Calculated properties

HfN4VZr2 [Cm], under uniaxial strain of -1.5% in the [100] direction
functional: r2SCAN meta-GGA
total magnetic moment per atom: 0.00 μ_B/atom

PtU [Cmcm], under biaxial strain of +1.2% in the (001) plane
functional: WC
DOS near E_F (about ±0.2 eV): 2.172 states/eV per atom
mean Fermi velocity ⟨v_F⟩: 1.378 10⁵ m/s
spin polarization around the Fermi energy: 36.99 %

GaLiNiPt [F-43m]
functional: r2SCAN meta-GGA
remark: without LO-TO splitting
top zone-centre optical mode: 461 cm⁻¹

AgAl4CoNiPt [Pmmm]
functional: HSE06 hybrid DFT
remark: doubtful: it relaxed to a cell whose proportions differ from the given one's by over 8%
ΔE_f: -0.63 eV atom⁻¹